Calculated properties

HSE06 predicts that the Ge-N pair (GeGa–NO) in β-Ga2O3 (space group C2/m, No. 12) (in its lowest form at each charge) (remark: the pair may not be bound; not checked against measurements) has a relaxation volume of the defect with charge +2, electron chemical potential at the VBM of 1.6 Å³, a charge-state +2 relaxation volume, Fermi level pinned to the conduction band edge of 16.5 Å³, a sensitivity of the defect formation energy to biaxial tensile strain in the (001) plane, charge state +2, electron chemical potential at the VBM of -153 meV/% and a dE_f/dε (uniaxial stress ∥ [100], tensile ε > 0, q = +2, EF = E_VBM) of -86 meV/%.
binary-encounter-Bethe (BEB) theory on G0W0 levels//ωB97X-D3(BJ) gives gaseous NF (name: nitrogen monofluoride) (remark: not checked against measurements) a total electron impact ionisation cross-section at 200 eV of 2.56 Å², a total electron impact ionisation cross-section at 500 eV of 1.67 Å² and a total electron impact ionisation cross-section at 1000 eV of 1.06 Å².
HSE06-D3(BJ)//r²SCAN+rVV10 gives the etch step (*N)SiF3 + Cl2(g) → *NCl + SiClF3(g) (Cl2 breaking the last Si-N back bond; once the site has reacted with 2 HF; the site also has a dative bond) on β-Si3N4(0001) with surface group densities of 6.0 nm⁻² for NH2 and 6.0 nm⁻² for NH (1.50 nm² cell) (remark: r2SCAN+rVV10 missed its lab check on barriers; a higher saddle may lie on the way; a lower path may exist; other bonds change too; the reference surface relaxed to a lower form) an activation barrier relative to the adsorbed reactants of 1.41 eV, an ETS (relative to separated reactants) of 1.02 eV and an overall activation energy (maximum energy rise from any state to any later state, desorption included) of 1.41 eV.
HSE06 on r²SCAN+rVV10 geometries gives rock salt ZnO with Na on 16.7% of the cation sites and Y on 16.7% of the cation sites (stress-free, one quasi-random Zn32Na8Y8O48 cell) (remark: the same calculation in r2SCAN+rVV10 missed its lab check) a ΔE relative to wurtzite of 50.2 meV per formula unit.